Computed values

formula & space group & case & functional & remark & result \\
\hline
Mg$_{3}$InN & Pm$\bar{3}$m, No. 221 & - & DFT-r2SCAN & - & modulus of rigidity 51 GPa; Young's modulus E 125 GPa \\
Sb$_{2}$SiTe$_{4}$ & R$\bar{3}$m, No. 166 & - & DFT-HSE06 & - & calculated smallest valence-to-conduction band separation at the same k-point 0.28 eV; calculated E$_{g}$ (with SOC) 0.00 eV \\
Pb$_{15}$NiS$_{48}$ & P1, No. 1 & - & r²SCAN+rVV10 & - & modulus of rigidity 11 GPa; Young's modulus E 28 GPa \\
gamma-Ca2SiO4 & Pnma & (011) surface & DFT-r2SCAN & - & γ$_{surf}$ 1.22 J/m² \\
Ca$_{4}$PdCu$_{3}$ & Pm, No. 6 & - & DFT-r2SCAN & - & weighted surface energy of the Wulff shape 0.80 J/m²; Wulff area ratio A$_{hkl}$/A$_{total}$ for the dominant form 21 %; Wulff shape flatness 1.01; Wulff shape elongation 1.07; Wulff shape sphericity Ψ 0.95; formation energy ΔE$_{f}$ for a 5 nm crystallite -0.117 eV per atom \\
ordered Mg$_{0.25}$Cd$_{0.5}$Zn$_{0.25}$Te & I$\bar{4}$, No. 82 & - & DFT-HSE06 & - & total magnetic moment per atom 0.00 μB/atom \\
Hf$_{6}$N$_{5}$(131) slab & C2/m, No. 12 & - & the study of adsorption in HSE06 (starting from r²SCAN's structures) & - & H adsorption energy (HSE06) -0.299 eV \\
K$_{4}$Nb$_{3}$O$_{10}$ & I4/mmm, No. 139 & - & DFT-r2SCAN & the magnetic order is undecided & max. atomic moment 0.22 μB; μ_0M_s 0.05 T; spin polarization ratio at the Fermi energy (absolute value) 86 %; energetic preference for ferromagnetism over the lowest-lying alternative ordering 0.0 meV per magnetic atom \\
Zr$_{3}$Ge & I$\bar{4}$, No. 82 & - & DFT-r2SCAN & - & atomic volume 21.2 Å³ per atom \\
LiCu8Al27As18Se18 & P-4m2 & - & r²SCANh & - & total magnetic moment per atom 0.00 μB/atom \\
C$_{6}$O$_{3}$N$_{6}$ & P2$_{1}$, No. 4 & - & r²SCAN+rVV10 & - & density 1.81 g/cc; energy relative to competing phases 736 meV per atom; cohesive energy 5.27 eV per atom \\
ζ-Ta$_{4}$C$_{3}$(10$\bar{1}$7) slab & R$\bar{3}$m, No. 166 & - & DFT-r2SCAN & - & γ$_{surf}$ 2.16 J/m² \\